Simulation summary

Calculations on Mo in an interstitial position in silicon-I (charge +1, spin 1/2, about C3v symmetry, nucleus: Si with 4 Si at 2.34 to 2.39 Å and 1 Mo at 2.49 Å, 2.49 Å from the atom with the most spin) with HSE06 (remark: sensitive to the k-mesh) yield a N↑ − N↓ in the atom's Voronoi cell of 0.001 electrons, a site-projected net spin of s character (PAW sphere) of -0.005 electrons, a p-projected spin magnetization within the atom's PAW sphere of -0.018 electrons and a d-orbital spin population in the atom's PAW sphere of 0.014 electrons.

With r2SCAN on HSE06 geometries, we obtain for a C vacancy defect complexed with P substituting for C in 4H-silicon carbide (4H polytype, charge 0, spin 1/2, on the hexagonal site of C and the quasi-cubic site of C, about Cs symmetry, nucleus: C with 4 Si at 1.86 to 1.90 Å, 1.9 Å from the atom with the most spin, mean of 2 alike) (remark: this charge is never the stable one) a N↑ − N↓ in the atom's Voronoi cell of 0.013 electrons.